Calculated properties

At the GGA-PBEsol level, ZrNb3Ti4Ge4 in Amm2 shows a volume of 16.4 Å³ per atom.
At the LDA level, InGa5P4As2 in P3m1 shows a volume of 21.5 Å³ per atom.